CsCl-type RuSi in Pm-3m; LAK; density of states within about 0.2 eV of the Fermi level 0.107 states/eV per atom
W<sub>2</sub>VSi<sub>6</sub> in #69; rMS-RPBEl (remark: doubtful: it includes the strain energy of another functional's geometry); formation energy -0.4 eV/atom
RhAl in #10; N12; volume 14 Å³/atom
BaWF<sub>6</sub> in #225, +1% axial strain in the [001] direction; r2SCAN; energy relative to the unstrained cell 0.827 meV/atom; uniaxial stress, positive in tension 1.014 GPa
TiSi<sub>3</sub>C<sub>4</sub> in #156; GAM; hole mass (harmonic mean over directions) 0.736 m_e; shear modulus (Hill average) 118.1 GPa; Young's modulus (Hill average) 294.4 GPa; elastic constant C11 420.2 GPa; elastic constant C12 92.00 GPa
Ti<sub>2</sub>N<sub>2</sub>O in #139; PET-OMAD-S (machine-learned potential); shear modulus (Hill average) 41.78 GPa; Young's modulus (Hill average) 116.1 GPa; elastic constant C11 232.6 GPa; elastic constant C12 162.1 GPa; elastic constant C13 136.1 GPa; elastic constant C33 235.6 GPa
BaSr<sub>3</sub>H<sub>4</sub>P<sub>4</sub> in #44; LDA; volume 21 Å³/atom
ordered Hf<sub>0.5</sub>Zr<sub>0.5</sub>Pd<sub>2</sub> in #216; WC; density of states within about 0.2 eV of the Fermi level 0.951 states/eV per atom
SrCaBiBr in R3m; mBEEF; formation energy -1.5 eV/atom
BeHg<sub>2</sub>Te<sub>3</sub> in #36; PBEsol; formation energy -0.2 eV/atom
KY<sub>2</sub>NbO<sub>6</sub> in #146; r2SCAN (remark: doubtful); electron effective mass 3.88 m_e
Na<sub>2</sub>Ga<sub>2</sub>S<sub>2</sub>TeSe in #6; PET-MAD-S 1.6 (machine-learned potential); formation energy -0.8 eV/atom
W2Ru5Ag in Amm2; PBEsol; lowest optical phonon at the zone centre (negative if imaginary) 97.17 cm⁻¹; electron-phonon coupling constant λ 0.377; electrons' mean free path at 300 K 4.919 nm
CaCdAg4S4 in C2/m; PBEsol; lowest optical phonon at the zone centre (negative if imaginary) 31.24 cm⁻¹
TiRh3 in Pm-3m; r2SCAN; lowest optical phonon at the zone centre (negative if imaginary) 168.7 cm⁻¹
YNiAl in P-62m; PBEsol; resistivity from phonons at 300 K (in the basal plane) 69.43 μΩ cm; resistivity from phonons at 300 K (along c) 24.03 μΩ cm; electron-phonon coupling constant λ 0.518; electrons' mean free path at 300 K 3.237 nm